At the PBE level, Cd1 Pb2 Se1 Te2 in I4mm ((001) in-plane biaxial strain of +1%) (remark: doubtful) shows an electronic density of states near the Fermi level (within about 0.2 eV) of 0.060 states/eV per atom.
According to LDA, 1T-HfSe2 in P-3m1 (+2.25% shear strain between [11-20] and [0001]) (remark: without LO-TO splitting) has a maximum zone-center phonon frequency (no LO-TO splitting) of 221 1/cm.
At the PBE level, ScSbTe3 in Immm shows a formation enthalpy of -0.43 eV atom⁻¹.
At the LDA level, Au6InSn in P4/mmm shows an electronic density of states near the Fermi level (within about 0.2 eV) of 0.335 states/eV per atom.
According to PBEsol, Ag1 Co6 Nb3 W3 in Cm (sheared by +4.5% between the [010] and [001] axes) has an electronic density of states near the Fermi level (within about 0.4 eV) of 1.103 states/eV per atom, an E(ε) − E(0) of 8.263 meV per atom and a shear stress component of 4.404 GPa.
At the PBE level, Nb1 P2 Ta1 in Pmc21 shows an electronic density of states near the Fermi level (within about 0.2 eV) of 0.427 states/eV per atom.
At the PBE+D3 level, As1 Li1 Se2 in Cc shows a formation enthalpy of -0.60 eV atom⁻¹.
According to PBE, Ge1 O4 Ti1 in F-43m ((001) in-plane biaxial strain of -4.5%, no out-of-plane cell relaxation) has a lowest ω_opt(Γ) (< 0 if imaginary) of -190.0 1/cm, a mean clamped-ion dielectric constant of 2.581, a zero-frequency electronic refractive index (directional average) of 1.607 and a Δn (ne − no) of 0.029.